Calculated properties

[PBE+D3] ordered AlP0.5Sb0.5 (space group R3m, #160), pressurized to 0.5 GPa (remark: without LO-TO splitting): highest optical phonon frequency at Γ = 416 1/cm
[r2SCAN meta-GGA] thorium hexaboride (space group Pm-3m, #221), under biaxial strain of -0.8% in the (001) plane: mass per unit volume = 7.217 g cm⁻³, average nearest-neighbor distance = 1.812 Å, shortest B–X distance (X in the first shell) = 1.610 Å, first-shell B bond distance (max.) = 1.752 Å, out-of-plane strain ε_⊥ for the (001) orientation = 0.117 %; vs measured: unstrained ThB6 (Pm-3m): density = 6.99 g/cm³ (298 K)
[HSE06 hybrid DFT] GaScO3 (space group R3c, #161): theoretical direct gap E_g,dir = 5.705 eV
[DFT (PBE)] ordered W0.5Mo0.5N (space group P3m1, #156), under biaxial strain of -0.75% in the (0001) plane: out-of-plane strain ε_⊥ for the (0001) orientation = 0.462 %
[PBE+D3(BJ)] WV3S8 (space group Imm2, #44): ΔE_f = -1.0 eV per atom
[DFT (PBEsol)] ordered Si0.5Ge2.5P4 (space group Pm, #6): mass per unit volume = 3.409 g cm⁻³, average nearest-neighbor distance = 2.306 Å, a-axis length = 9.690 Å, cell length b = 3.740 Å, cell parameter along the c axis = 9.831 Å, lattice angle β of the conventional cell = 119.1 deg
[rev-vdW-DF2] Cd6SSe2Te3 (space group P3m1, #156): volume per atom = 32 Å³ per atom
[PW91] HfSnGe2 (space group P-4m2, #115): Fermi velocity averaged over the Fermi surface = 3.341 10⁵ m/s
[PET-OMat-S (machine-learned potential)] SbInP2 (space group Cm): minimum optical phonon frequency ω_min at the Γ point (imaginary modes negative) = 34.57 1/cm
[SCAN] SnTiBa2O6 (space group P4/mmm, #123), -2.4% [001] uniaxial strain: electron effective mass = 0.40 mₑ
[DFT (PBE)] HfGeSi2O8 (space group P3) (remark: doubtful): hole conductivity effective mass (directional harmonic mean) = 2.410 mₑ
[DFT (PBEsol)] TaK3O8 (space group I-42m, #121), under biaxial strain of +1.5% in the (001) plane (remark: doubtful: two programs disagree under PBEsol): hole conductivity effective mass (directional harmonic mean) = 3.981 mₑ
[r2SCAN meta-GGA] InGa2AlO6 (space group R3): theoretical direct gap E_g,dir = 3.616 eV
[DFT-LDA] ZrSnS4, sheet: VBM depth below vacuum = 6.6 eV
[HSE06 hybrid DFT] Fe2BiScO6 (space group R3, #146), FM spin arrangement: largest local magnetic moment (spin contribution) = 4.116 Bohr magnetons
[DFT-LDA] ordered Si3.5Ge0.5C3 (space group Imm2, #44), +1.6% [001] uniaxial strain: near-Fermi-level density of states (DOS, window half-width ≈ 0.4 eV) = 0.075 states/eV per atom
[r2SCAN meta-GGA] NiSO3F (space group P2_1/c, #14): magnetic moment = 0.0 μ_B/atom
[DFT (PBE)] La4S5O (space group Cm, #8), -3.6% (001) biaxial strain, out-of-plane dimension fixed: strain energy = 32.60 meV atom⁻¹, mean in-plane stress σ_∥ (positive = tensile) = -6.074 GPa
[PET-OMat-S (machine-learned potential)] RuCo3GeSi3 (space group R3): B_0 = 196 GPa
[r2SCAN meta-GGA] ilmenite-type zinc metatitanate: a-axis length = 5.081 Å, cell parameter along the c axis = 13.89 Å, mass per unit volume = 5.172 g cm⁻³, average nearest-neighbor distance = 1.908 Å; vs measured: a = 5.077, c = 13.92 Å (ecandrewsite (ilmenite type), powder), density = 5.12 g/cm³ (298 K)
[PET-MAD-S 1.6 (machine-learned potential)] ScTlTe2 (space group I4/mcm) (remark: doubtful: the cell is unstable against strain in DFT): elastic stiffness constant C11 = 28.56 GPa, elastic stiffness constant C12 = 11.37 GPa, elastic stiffness constant C13 = 12.93 GPa, elastic stiffness constant C33 = 57.33 GPa, elastic stiffness constant C44 = -1.20 GPa
[DFT (PBEsol)] Cu4OS (space group P-43m, #215), -2% [111] uniaxial strain: minimum optical phonon frequency ω_min at the Γ point (imaginary modes negative) = -26.47 1/cm
[HSEsol] scandium(III) chloride (space group R-3, #148), cell parameters taken from FeCl3: theoretical direct gap E_g,dir = 4.996 eV
[PET-OMat-S (machine-learned potential)] Hf2GeSiO8 (space group Pm, #6): Voigt–Reuss–Hill shear modulus = 116.3 GPa, aggregate Young's modulus Y (VRH) = 296.5 GPa, ν_VRH = 0.275, longitudinal sound speed in the polycrystalline material = 7.056 km/s, shear sound speed (polycrystalline) = 3.931 km/s, Debye temperature from elastic constants = 590.1 K
[r2SCAN meta-GGA] VFeSr2O6 (space group P4/mmm, #123): near-Fermi-level density of states (DOS, window half-width ≈ 0.2 eV) = 0.206 states/eV per atom, degree of spin polarisation around E_F = -14.56 %, largest local magnetic moment (spin contribution) = 3.517 Bohr magnetons
[r2SCAN meta-GGA] TaNiSi (space group F-43m): volume per atom = 15 Å³ per atom
[PET-OMat-S (machine-learned potential)] NiPt3Ti4Ge4 (space group R3m, #160): Voigt–Reuss–Hill shear modulus = 60.30 GPa, aggregate Young's modulus Y (VRH) = 159.3 GPa, elastic stiffness constant C11 = 236.4 GPa, elastic stiffness constant C12 = 110.1 GPa, elastic stiffness constant C13 = 95.84 GPa, elastic stiffness constant C33 = 254.9 GPa
[RPBE] VHfO4 (space group I-4m2, #119), without spin polarization (remark: doubtful: it includes the strain energy of another functional's geometry): energy difference E − E_FM (reference initialized as FM) = 219.9 meV per V atom
[DFT (PBEsol)] LiNbO3 (space group Cmcm): relative energy vs. the R3c polymorph = 145.2 meV atom⁻¹, Voigt–Reuss–Hill shear modulus = 15.97 GPa, aggregate Young's modulus Y (VRH) = 44.64 GPa, ν_VRH = 0.398, longitudinal sound speed in the polycrystalline material = 5.154 km/s; vs measured: LiNbO3 (R3c): Young's modulus = 170 GPa, Poisson's ratio = 0.25, longitudinal speed of sound = 6.6 km/s (single crystal); LiNbO3 (trigonal, R3c): shear modulus = 66.86 GPa (single crystal, 298 K, Hill average of single-crystal constants, adiabatic, ultrasonic pulse)
[SevenNet-l3i5 (machine-learned potential)] HfGeO4 (space group Pc): Voigt–Reuss–Hill shear modulus = 88.20 GPa, aggregate Young's modulus Y (VRH) = 230.2 GPa, ν_VRH = 0.305, longitudinal sound speed in the polycrystalline material = 6.217 km/s, shear sound speed (polycrystalline) = 3.294 km/s, Debye temperature from elastic constants = 496.9 K
[PET-OMat-S (machine-learned potential)] ScYN2 (space group C2/m): volume per atom = 13 Å³ per atom
[PET-OMat-S (machine-learned potential)] CoLi2Cl4 (space group Cmmm, #65), uniaxially strained by +1.6% along [100], zero transverse strain: strain energy = 0.597 meV atom⁻¹, uniaxial stress σ (positive in tension) = 0.628 GPa